r²SCAN run on Mg2Hg2BeZn3S8 (Pm) finished: formation energy from the elements = -0.92 eV/atom
r²SCAN run on Ge7 Si4 Sn3 (R3m), R3m ordered phase, 43% dissimilar pairs finished: formation energy from the elements = 0.09 eV/atom
GGA-PBEsol run on Co2 Fe5 Ni1 (R3m), under biaxial strain of +1.2% in the (0001) plane finished: average DOS within approximately ±0.2 eV of the Fermi level = 1.069 states/eV per atom, spin polarization P close to the Fermi level = -62.12 %, largest single-site spin moment (m_max) = 2.652 μ_B, total energy per atom referenced to zero strain = 4.522 meV/atom, direction-averaged in-plane stress σip (positive for tension) = 5.285 GPa
HSE run on As1 Au3 S1 Se3 (Cm) finished: calculated VBM–CBM gap = 0.00 eV
GGA-PBEsol run on WMoO6, sheet, +0.8% biaxial strain in its plane finished: hole effective mass mh* harmonically averaged over directions = 1.212 m₀, total energy per atom referenced to zero strain = 1.029 meV/atom, mean in-plane 2D stress (positive = tensile) = 1.730 N/m
BEEF-vdW run on C1 I2 La2 (P-3m1) finished: formation energy from the elements = -1.08 eV/atom
r²SCAN run on As2 O6 Ra1 (P-31m), uniaxial strain ∥ [1-100]: +2.4%, transverse dimensions constant finished: total energy per atom referenced to zero strain = 5.647 meV/atom, σ_uniaxial (tensile > 0) = 5.756 GPa
GGA-PBEsol run on Ca2 Ni11 Pd1 V2 (I4/mmm), under 4 GPa pressure finished: average volume per atom = 12.1 Å³/atom
LDA run on Ge4 V1 W1 (C2/m), under biaxial strain of -0.8% in the (100) plane finished: average DOS within approximately ±0.2 eV of the Fermi level = 0.384 states/eV per atom
WC run on silver antimony ditelluride (R-3m) finished: average DOS within approximately ±0.2 eV of the Fermi level = 0.271 states/eV per atom, ⟨vF⟩ = 6.998 10⁵ m/s, shear modulus (VRH average) = 23.70 GPa, polycrystalline Young's modulus (Hill) = 63.59 GPa, total-energy difference E − E_Amm2 = -71.97 meV/atom, ν (Hill average) = 0.342
rev-vdW-DF2 run on C7 Ge8 Pb1 (P3m1) (remark: doubtful: the cells may differ in a second way, such as a distortion that only some of them made, so their differences needn't come from the stated change) finished: average volume per atom = 14.7 Å³/atom
HSE run on TaNb2Si6 (P1) (remark: doubtful: it includes the strain energy of another functional's geometry) finished: energy relative to the C222 ordering = 0.114 meV/atom